Q: What does r2SCAN ΔSCF give for an In atom (with a share of the trapped electrons; neighbours O at 2.18, 2.20, 2.30 and 2.38 Å; nearest metal Ga at 2.70 Å; 1.98 Å from the defect) at an O vacancy (charge 0; the missing O was bonded to 1 In and 3 Ga; nearest metals Ga at 1.4 Å, In at 2.0 Å, Ga at 2.3 Å, Ga at 2.6 Å and Ga at 3.5 Å) in amorphous oxide with a metal composition of In:Ga:Zn = 1:2:1 (remark: not checked against measurements; a learned potential made the glass)?
A: The In 3d core-level binding energy shift relative to the In average in the defect-free film is -0.06 eV.

Task: estimate the r2SCAN ΔSCF on HSE06 geometries result for an In atom (bonded to 5 O at 2.06 to 2.23 Å; 3.0 Å from the defect's centre; 0.3 Å into the amorphous InGaZnO4 from the interface) at an O vacancy with added 2 H (charge +4; 0.2 Å into the amorphous SiO2 from the interface) in a stack of SiO2 on InGaZnO4 (both amorphous, model 2) (remark: atoms' shifts narrowly missed their lab check; one small model of the interface; atoms move off their sites; the passivant doesn't stay bonded at the defect; a final state kept from drawing electrons into an empty level).
Answer: ΔEB(In 3d) relative to the same atom in the defect-free system 1.69 eV

Task: estimate the HSE06 ΔSCF on r2SCAN geometries result for an In atom (neighbours O at 2.07, 2.22, 2.27, 2.27 and 2.37 Å; H at 1.73 Å; nearest metal Zn at 2.90 Å; 1.73 Å from the defect) at an O vacancy with one H 3.4 Å away (charge -1; as H on metal; the missing O was bonded to 3 In and 1 Zn; the metals nearest to the vacant site are In at 1.7 Å, Zn at 2.0 Å, Zn at 2.2 Å, Zn at 2.7 Å and Zn at 3.0 Å) in amorphous In-Zn oxide (In:Zn = 1:3) (remark: not checked against measurements; a learned potential made the glass; it may ionize in a larger cell; metals trap two of the electrons, and in HSE06 such forms are almost never as stable as charge +1; without the cell's charged background, about 0.2 eV higher per unit of positive charge).
Answer: In 3d core-level binding energy shift relative to the In average in the defect-free film -0.24 eV

Q: What does HSE06 ΔSCF on r2SCAN geometries give for a metal with a share of the trapped electrons at an O vacancy (charge 0) in amorphous In-Zn oxide (In:Zn = 1:5) (remark: not checked against measurements; a learned potential made the glass; some sites may ionize in a larger cell; some sites include a lasting rearrangement of the glass)?
A: The In 3d ⟨ΔEb⟩ over 11 In sites (zero at the mean In binding energy of the film without defects) is -0.33 eV, the In 3d binding energy minus its mean value in the defect-free film (minimum over 11 In sites) is -1.18 eV, the XPS binding-energy shift of In 3d from the indium average in the defect-free film (highest value among 11 sites where the probed atom is In) is 0.11 eV, the 1σ spread of the In 3d core-level binding-energy shift over 11 sites where that atom is In is 0.36 eV, the avg. ΔBE(In 3d) (5 sites bonded to 3 O, vs. mean In BE of the defect-free film) is -0.16 eV and the avg. ΔBE(In 3d) (5 sites bonded to 4 O, vs. mean In BE of the defect-free film) is -0.48 eV.

Q: What does r2SCAN ΔSCF give for an In atom (with a share of the trapped electrons; neighbours O at 2.14, 2.16, 2.17 and 2.28 Å; nearest metal In at 2.95 Å; 1.53 Å from the defect) at an O vacancy with one H 3.4 Å away (charge -1; as H on metal; the missing O was bonded to 2 In, 1 Ga and 1 Zn; the metals nearest to the vacant site are In at 1.5 Å, In at 1.8 Å, In at 2.6 Å, In at 2.8 Å and Ga at 3.4 Å) in amorphous oxide with a metal composition of In:Ga:Zn = 2:3:1 (remark: not checked against measurements; a learned potential made the glass; metals trap two of the electrons, and in HSE06 such forms are almost never as stable as charge +1; without the cell's charged background, about 0.2 eV higher per unit of positive charge)?
A: The In 3d core-level binding energy shift relative to the In average in the defect-free film is -0.29 eV.

Q: What does HSE06 ΔSCF on r2SCAN geometries give for an In atom (with a share of the trapped electrons; neighbours O at 2.09, 2.22, 2.24 and 2.27 Å; nearest metal Ga at 2.66 Å; 2.82 Å from the defect) at an O vacancy holding one H (charge -1; as H on metal; the missing O was bonded to 1 In and 2 Ga; nearest metals Ga at 2.0 Å, Ga at 2.2 Å, In at 2.3 Å, In at 2.8 Å and In at 3.5 Å) in amorphous In-Ga oxide (In:Ga = 1:1) (remark: not checked against measurements; a learned potential made the glass; metals trap two of the electrons, and in HSE06 such forms are almost never as stable as charge +1; includes a lasting rearrangement of the glass; without the cell's charged background, about 0.2 eV higher per unit of positive charge)?
A: The In 3d core-level binding energy shift relative to the In average in the defect-free film is -0.31 eV.

Task: estimate the r2SCAN ΔSCF result for an In atom (neighbours O at 2.03, 2.07, 2.15, 2.22 and 2.37 Å; nearest metal In at 3.24 Å; 2.33 Å from the defect) at an O vacancy (charge +2; the missing O was bonded to 3 In; nearest metals In at 2.3 Å, In at 2.7 Å, In at 2.8 Å, Zn at 2.9 Å and Zn at 3.0 Å) in amorphous indium-zinc oxide (2:1 In:Zn) (remark: not checked against measurements; a learned potential made the glass; includes a lasting rearrangement of the glass; without the cell's charged background, about 0.2 eV higher per unit of positive charge).
Answer: In 3d core-level binding energy shift relative to the In average in the defect-free film 0.21 eV

Q: What does LAK ΔSCF on r2SCAN geometries give for an In atom (neighbours O at 2.05, 2.11, 2.12, 2.16 and 2.19 Å; nearest metal Zn at 2.91 Å) in amorphous oxide with a metal composition of In:Ga:Zn = 1:4:1 (pristine structure from quench run 8) (remark: not checked against measurements; a learned potential made the glass)?
A: The In 3d core-level binding energy shift relative to the In average in the defect-free film is -0.38 eV.

Q: What does HSE06 ΔSCF on r2SCAN geometries give for a complex of a substitutional bismuth impurity and a substitutional indium impurity in diamond-cubic Ge (at the measured lattice, charge 0, atom: In with 3 Ge at 2.53 to 2.54 Å and 1 Bi at 2.81 Å, part of the defect) (remark: such values missed their lab check, which had only other elements; one k-point can split like atoms by about 0.3 eV)?
A: The In 3d core-level shift with respect to In_Ge in the -1 charge state is 0.47 eV.

Task: estimate the LAK ΔSCF on r2SCAN geometries result for an In atom (with a share of the trapped electrons; neighbours O at 2.13, 2.21, 2.28 and 2.43 Å; H at 2.22 Å; nearest metal In at 2.73 Å; 1.96 Å from the defect) at an O vacancy holding one H (charge -1; as H on metal; the missing O was bonded to 3 In and 1 Ga; nearest metals In at 2.0 Å, Ga at 2.1 Å, In at 2.2 Å, In at 2.2 Å and Zn at 3.3 Å) in amorphous oxide with a metal composition of In:Ga:Zn = 3:1:2 (remark: not checked against measurements; a learned potential made the glass; it may ionize in a larger cell; metals trap two of the electrons, and in HSE06 such forms are almost never as stable as charge +1; without the cell's charged background, about 0.2 eV higher per unit of positive charge).
Answer: In 3d core-level binding energy shift relative to the In average in the defect-free film -0.49 eV

Q: What does HSE06 ΔSCF on r2SCAN geometries give for the metal atom (of those within 4 Å) whose 1s level changes most at interstitial H (charge +1) in amorphous oxide with a metal composition of In:Ga:Zn = 5:1:6 (remark: not checked against measurements; a learned potential made the glass; without the cell's charged background, about 0.2 eV higher per unit of positive charge; some sites include a lasting rearrangement of the glass)?
A: The In 3d ⟨ΔEb⟩ over 13 In sites (zero at the mean In binding energy of the film without defects) is 0.41 eV, the In 3d binding energy minus its mean value in the defect-free film (minimum over 13 In sites) is -0.07 eV and the XPS binding-energy shift of In 3d from the indium average in the defect-free film (highest value among 13 sites where the probed atom is In) is 1.00 eV.

Q: What does r2SCAN ΔSCF give for a complex of indium incorporated on the gallium sublattice and a native oxygen interstitial in monoclinic Ga2O3 (charge -2, on the O site with 3 Ga at 1.84 to 1.94 Å and the Ga site with 6 O at 1.94 to 2.07 Å, atom: In with 7 O at 2.12 to 2.28 Å, part of the defect) (remark: such values missed their lab check, which had only other elements)?
A: The In 3d core-level shift with respect to In_Ga in the 0 charge state is -0.85 eV, the initial-state contribution to the In 3d core-level shift relative to substitutional In on the Ga site in charge state 0 is -0.81 eV and the In 3d XPS shift due to final-state effects (referenced to indium substituting for gallium in the 0 charge state) is -0.04 eV.

Task: estimate the HSE06 ΔSCF on r2SCAN geometries result for the metal atom (of those within 4 Å) whose 1s level changes most at an O vacancy (charge +2) in amorphous indium-gallium oxide (2:1 In:Ga) (remark: not checked against measurements; a learned potential made the glass; without the cell's charged background, about 0.2 eV higher per unit of positive charge; some sites include a lasting rearrangement of the glass).
Answer: In 3d ⟨ΔEb⟩ over 21 In sites (zero at the mean In binding energy of the film without defects) 0.30 eV, In 3d binding energy minus its mean value in the defect-free film (minimum over 21 In sites) -0.69 eV, XPS binding-energy shift of In 3d from the indium average in the defect-free film (highest value among 21 sites where the probed atom is In) 0.82 eV, avg. ΔBE(In 3d) (4 sites bonded to 4 O, vs. mean In BE of the defect-free film) 0.62 eV, avg. ΔBE(In 3d) (12 sites bonded to 5 O, vs. mean In BE of the defect-free film) 0.38 eV and avg. ΔBE(In 3d) (5 sites bonded to 6 O, vs. mean In BE of the defect-free film) -0.16 eV

Q: What does HSE06 ΔSCF on r2SCAN geometries give for an In atom (with a share of the trapped electrons; neighbours O at 2.15, 2.18, 2.24 and 2.26 Å; nearest metal Zn at 2.68 Å; 3.42 Å from the defect) at interstitial H (charge -1; as a hydroxyl; nearest metals In at 2.3 Å, Zn at 2.3 Å, Zn at 2.6 Å, In at 2.7 Å and In at 2.8 Å) in amorphous oxide with a metal composition of In:Ga:Zn = 3:1:1 (remark: not checked against measurements; a learned potential made the glass; it may ionize in a larger cell; metals trap two of the electrons, and in HSE06 such forms are almost never as stable as charge +1; without the cell's charged background, about 0.2 eV higher per unit of positive charge)?
A: The In 3d core-level binding energy shift relative to the In average in the defect-free film is -0.56 eV.

Q: What does PBEsol ΔSCF on HSE06 geometries give for an In atom (bonded to 5 O at 2.11 to 2.41 Å and 1 Cl at 2.58 Å; bonded to the added Cl; 0.4 Å into the amorphous Al2O3 from the interface) at an O vacancy with added Cl (charge +1; 2.1 Å into the amorphous Al2O3 from the interface) in a stack of amorphous Al2O3 on amorphous InGaZnO4 (remark: atoms' shifts narrowly missed their lab check; one small model of the interface; includes a wider rearrangement of the stack)?
A: The ΔEB(In 3d) relative to the same atom in the defect-free system is 0.64 eV, the initial-state contribution to the In 3d core-level shift relative to the same atom without the defect is 0.78 eV and the final-state (screening) contribution to the In 3d binding energy shift relative to the same atom in the defect-free structure is -0.14 eV.

Task: estimate the LAK ΔSCF on r2SCAN geometries result for an In atom (with a share of the trapped electrons; neighbours O at 2.10, 2.19, 2.21, 2.34 and 2.50 Å; nearest metal In at 2.74 Å; 2.72 Å from the defect) at interstitial H (charge -1; as a hydroxyl; nearest metals In at 2.6 Å, In at 2.7 Å, In at 2.7 Å, In at 3.0 Å and In at 3.1 Å) in amorphous oxide with a metal composition of In:Ga:Zn = 4:1:1 (remark: not checked against measurements; a learned potential made the glass; it may ionize in a larger cell; metals trap two of the electrons, and in HSE06 such forms are almost never as stable as charge +1; without the cell's charged background, about 0.2 eV higher per unit of positive charge).
Answer: In 3d core-level binding energy shift relative to the In average in the defect-free film -0.42 eV

Q: What does HSE06 ΔSCF on r2SCAN geometries give for an In atom (with a share of the trapped electrons; neighbours O at 2.19, 2.22, 2.23 and 2.27 Å; H at 2.06 Å; nearest metal In at 2.79 Å; 1.83 Å from the defect) at an O vacancy holding one H (charge -1; as H on metal; the missing O was bonded to 3 In and 1 Zn; nearest metals In at 1.8 Å, In at 2.1 Å, Zn at 2.2 Å, In at 2.3 Å and Ga at 3.2 Å) in amorphous oxide with a metal composition of In:Ga:Zn = 2:1:1 (remark: not checked against measurements; a learned potential made the glass; it may ionize in a larger cell; metals trap two of the electrons, and in HSE06 such forms are almost never as stable as charge +1; without the cell's charged background, about 0.2 eV higher per unit of positive charge)?
A: The In 3d core-level binding energy shift relative to the In average in the defect-free film is -0.70 eV.

Task: estimate the HSE06 ΔSCF on r2SCAN geometries result for a complex of indium incorporated on the gallium sublattice and hydrogen in an interstitial position in wurtzite GaN (charge +1, atom: In with 4 N at 2.08 to 2.23 Å, part of the defect) (remark: such values missed their lab check, which had only other elements).
Answer: In 3d core-level shift with respect to In_Ga in the 0 charge state 1.05 eV

Task: estimate the LAK ΔSCF on r2SCAN geometries result for an In atom (with a share of the trapped electrons; neighbours O at 2.20, 2.21, 2.28, 2.36 and 2.38 Å; nearest metal In at 2.85 Å; 2.12 Å from the defect) at an O vacancy holding one H (charge -1; as H on metal; the missing O was bonded to 2 In and 2 Zn; nearest metals In at 2.0 Å, Zn at 2.0 Å, In at 2.1 Å, Zn at 2.3 Å and Ga at 3.4 Å) in amorphous oxide with a metal composition of In:Ga:Zn = 2:1:2 (remark: not checked against measurements; a learned potential made the glass; it may ionize in a larger cell; metals trap two of the electrons, and in HSE06 such forms are almost never as stable as charge +1; without the cell's charged background, about 0.2 eV higher per unit of positive charge).
Answer: In 3d core-level binding energy shift relative to the In average in the defect-free film -0.36 eV

Task: estimate the LAK ΔSCF on r2SCAN geometries result for an In atom (with a share of the trapped electrons; neighbours O at 2.05, 2.16, 2.40 and 2.50 Å; nearest metal In at 2.78 Å; 4.28 Å from the defect) at interstitial H (charge -1; as a hydroxyl; nearest metals Ga at 2.4 Å, Ga at 2.6 Å, In at 2.6 Å, Ga at 2.7 Å and In at 3.0 Å) in amorphous indium-gallium oxide (1:2 In:Ga) (remark: not checked against measurements; a learned potential made the glass; metals trap two of the electrons, and in HSE06 such forms are almost never as stable as charge +1; without the cell's charged background, about 0.2 eV higher per unit of positive charge).
Answer: In 3d core-level binding energy shift relative to the In average in the defect-free film -0.68 eV

Q: What does PBEsol ΔSCF on r2SCAN geometries give for beryllium incorporated on the gallium sublattice in CuAu-I ordered As2GaIn (In and Ga in alternate (001) planes (the real alloy is mostly random), charge -1, atom: In with 4 As at 2.61 to 2.64 Å, 4.1 Å from the defect) (remark: such values missed their lab check, which had only other elements; one k-point can split like atoms by about 0.3 eV)?
A: The ΔEB(In 3d) relative to the perfect crystal is -0.23 eV.

Task: estimate the HSE06 ΔSCF on r2SCAN geometries result for an In atom (neighbours O at 2.10, 2.10, 2.15, 2.17 and 2.43 Å; H at 1.87 Å; nearest metal In at 3.12 Å; 1.87 Å from the defect) at an O vacancy holding one H (charge -1; as H on metal; the missing O was bonded to 3 In; nearest metals In at 1.9 Å, In at 2.0 Å, In at 2.4 Å, In at 3.0 Å and Ga at 3.5 Å) in amorphous oxide with a metal composition of In:Ga:Zn = 3:2:1 (remark: not checked against measurements; a learned potential made the glass; metals trap two of the electrons, and in HSE06 such forms are almost never as stable as charge +1; without the cell's charged background, about 0.2 eV higher per unit of positive charge).
Answer: In 3d core-level binding energy shift relative to the In average in the defect-free film -0.40 eV

Task: estimate the PBEsol ΔSCF on HSE06 geometries result for an In atom (bonded to 2 O at 2.06 to 2.32 Å and 2 P at 2.52 to 2.55 Å; 2.6 Å from the defect's centre; 0.8 Å into the InP from the interface) at interstitial H (charge +1; at the interface) in a stack of HfO2/In-terminated InP(001) (remark: atoms' shifts narrowly missed their lab check; one small model of the interface).
Answer: shift in the indium 3d core-electron binding energy from its mean inside the pristine InP 0.29 eV, In 3d binding energy shift due to initial-state effects, relative to the line averaged over the InP interior before the defect is introduced 0.01 eV and contribution of final-state effects to the indium 3d XPS peak shift from the mean position inside the InP without the defect 0.28 eV

Task: estimate the LAK ΔSCF on r2SCAN geometries result for an In atom (with a share of the trapped electrons; neighbours O at 2.15, 2.23, 2.29 and 2.31 Å; nearest metal Zn at 2.72 Å; 1.51 Å from the defect) at an O vacancy (charge 0; the missing O was bonded to 2 In and 2 Zn; nearest metals In at 1.5 Å, Zn at 1.8 Å, Zn at 2.2 Å, Ga at 3.0 Å and In at 3.1 Å) in amorphous oxide with a metal composition of In:Ga:Zn = 1:1:4 (remark: not checked against measurements; a learned potential made the glass).
Answer: In 3d core-level binding energy shift relative to the In average in the defect-free film -0.63 eV